First-principles data

| compound | symmetry | method | result |
|---|---|---|---|
| SnIn₃Sc₄ | Pmma | r2SCAN meta-GGA | orbital-resolved DOS at E_F for Sc 3d (eV⁻¹ per Sc atom) 0.92; orbital-resolved DOS at E_F for In 5s (eV⁻¹ per In atom) 0.037; orbital-resolved DOS at E_F for In 5p (eV⁻¹ per In atom) 0.24; orbital-resolved DOS at E_F for Sn 5s (eV⁻¹ per Sn atom) 0.040; orbital-resolved DOS at E_F for Sn 5p (eV⁻¹ per Sn atom) 0.18 |
| C₁₀H₁₄O₃Se | P1̄ | r2SCAN+rVV10 | m_e* 15.00 m_e |
| NbAg₃Te₂Se₂ | Cmm2 | HSE06 hybrid DFT | calculated band-gap energy 1.69 eV |
| AlCs₂Te₃O₁₂ | R3̄m | r2SCAN meta-GGA | average Bader charge of Cs 0.91 e; average Bader charge of Al 2.61 e; average Bader charge of Te 3.50 e; average Bader charge of O -1.24 e |